Simulation summary

According to GGA-PBEsol, the Ag solute atom at the (110) surface of molybdenum (Mo) [Im-3m] (unreconstructed, with the step along [1-11], on the vicinal (5 4 -1) surface with terraces 11.5 Å wide, one Ag per 8.1 Å of step, with Ag as an adatom on the terrace) has a height above the unrelaxed terrace of 2.07 Å and a shortest Ag-Mo distance of 2.71 Å.
At the GGA-PBEsol level, the In solute atom at the (111) surface of palladium (Pd) [Fm-3m] (unreconstructed, with the B step (close-packed, with a triangular microfacet), on the vicinal (332) surface with terraces 12.7 Å wide, one In per 8.2 Å of step, with In as an adatom on the terrace, in an hcp hollow) shows a height above the unrelaxed terrace of 2.12 Å and a shortest In-Pd distance of 2.65 Å.